Simulation summary

formula; symmetry; case; functional; remark; result
MoPt; P4/mmm, #123; -; AM05; -; theoretical band-gap energy 0.00 eV
SrBi2Te4; -; two-dimensional structure; r2SCAN meta-GGA; -; theoretical direct gap Eg,dir 1.793 eV
Ni6BSi2; P-62m, #189; -1% (0001) biaxial strain; SevenNet-0 (machine-learned potential); -; "ΔE vs. the undeformed cell 0.759 meV atom⁻¹; half-trace of the in-plane stress tensor (compression negative) -1.155 GPa"
Y2Mn2S7; Fd-3m; no spin; DFT (PBEsol); -; energy relative to the FM-initialized state 932.1 meV per Mn atom
PtPdSi; P42/mmc, #131; -; r2SCAN meta-GGA; doubtful: it includes the strain energy of another functional's geometry; energy relative to the F-43m ordering 4.635 meV atom⁻¹
ordered Ge0.75Si0.25; P63mc, #186; -; DFT (PBE); -; lowest Γ-point phonon frequency excluding acoustic modes (imaginary reported as negative) 44.25 cm⁻¹
ordered MgS0.8Se0.2; R3m, #160; -; PET-MAD-S 1.6 (machine-learned potential); -; "C44 17.36 GPa; Poisson's ratio (Hill) 0.337; longitudinal wave velocity of the polycrystalline aggregate 5.944 km s⁻¹; aggregate shear-wave velocity VS 2.944 km s⁻¹; Debye temperature ΘD from the average sound velocity 344.0 K"
trigonal K1.5Na0.5CrO4; -; +2% [0001] uniaxial strain; r2SCAN meta-GGA; doubtful; hole effective mass (harmonic mean over directions) 3.885 mₑ
LaGdO3 (lanthanum gadolinium oxide); P3m1, #156; -1% (0001) biaxial strain; DFT (PBE); -; perpendicular strain ε⊥ along the (0001) normal 1.142 %
rock salt zirconium nitride; -; -3% (001) biaxial strain; PET-MAD-S 1.6 (machine-learned potential); -; "ΔE vs. the undeformed cell 40.13 meV atom⁻¹; half-trace of the in-plane stress tensor (compression negative) -19.17 GPa"
CaHfMoO6; F-43m, #216; -; DFT (PBE); -; atomic volume 13.9 A^3/atom
MgBr2 (magnesium bromide); R-3m, #166; lattice parameters set to MgCl2 values; PET-MAD-S 1.6+D3(BJ) (machine-learned potential); -; "Hill shear modulus 28.24 GPa; Hill-averaged Young's modulus 73.39 GPa; C11 112.3 GPa; C12 41.24 GPa; C13 36.58 GPa; C33 97.37 GPa"